Simulation summary

According to HSE06+rVV10 on r2SCAN+rVV10 geometries, one Cs atom on defect-free freestanding single-layer 1H-WS₂ (adsorption geometry, 81-atom sheet under periodic boundary conditions) (remark: the spin state depends on the k-mesh) has a highest occupied eigenvalue aligned to the electrostatic vacuum potential on the atom's side of -2.78 eV and an E_LUMO − E_vac (atom side) of -2.54 eV.

According to HISS, a substitutional nitrogen impurity (N_O) in amorphous In-Ga-Zn-O of composition In:Ga:Zn = 4:2:3 (where the host O had one 2.08 Å bond to Zn and three bonds to In of 2.11, 2.18 and 2.21 Å) (remark: a learned potential made the glass; not checked against measurements, and a related check on crystals missed; one site in one model) has a reaction energy for filling the oxygen vacancy with ½N₂ (charge state 0 → -1, Fermi level at the CBM, negative if favorable) of 0.03 eV and a reaction energy for filling the oxygen vacancy with ½N₂ (charge state +2 → -1, Fermi level at the CBM, negative if favorable) of -0.33 eV.

At the r2SCAN+rVV10 level, the band of the O-H stretch of hydrogen-bonded OH bonded to Si (the higher in wavenumber of 2 such; one mode per cell) at the reacting site after the step O-H* + SiH3(NiPr2) → O-SiH3* + HNiPr2 on amorphous SiO2 with 4.1 OH per nm² (1.5 nm² cell) (remark: such values missed their lab check in r2SCAN+rVV10; one small patch, and a learned potential made the glass; the product may have lower forms; rough for a hydrogen-bonded group) shows a Morse estimate of the anharmonic vibrational wave number of 3383 cm^-1.

According to r2SCAN+rVV10, an N atom (bonded to 3 C, and to Ir of the surface) of intact adsorbed NMe3 on clean Ir(111) (coverage 0.98 × 10¹⁴ cm⁻²) has a N-C bond distance of 1.48 Å, an adsorbate–surface N–Ir bond length of 2.25 Å and a vertical position with respect to the top non-H surface atom prior to adsorption of 2.4 Å.